DFT results

crystal; system; theory; remark; result
α-AlF3(01-12) decorated with a single added AlF3 unit; reaction Al* + 3 F* + CH3COOH(g) → AlF2(CH3COO)(g) + HF(g) at the added Al atom (originally bonded to 5 F), 1.92 nm² cell; r2SCAN+rVV10; this method missed its lab check on which materials etch; overall reaction energy per atom removed 3.01 eV
amorphous In-Ga-Zn oxide (In:Ga:Zn = 1:2:1); "H atom (no metal; nearest O at 2.42 and 2.93 Å; H at 0.748 Å) at an O vacancy with two H 2.4 and 2.7 Å away (charge +1; as H2; the missing O was bonded to 1 In, 1 Ga and 1 Zn; the metals nearest to the vacant site are Ga at 2.0 Å, Zn at 2.0 Å, In at 2.9 Å, Ga at 3.1 Å and Ga at 3.2 Å)"; r²SCAN; "not checked against measurements; a learned potential made the glass; this form is never the stable one in HSE06"; "isotropic ¹H hyperfine coupling 4.6 MHz; principal ¹H hyperfine value (smallest in size) -1.3 MHz; principal ¹H hyperfine value (middle in size) 1.7 MHz; principal ¹H hyperfine value (largest in size) 13.4 MHz"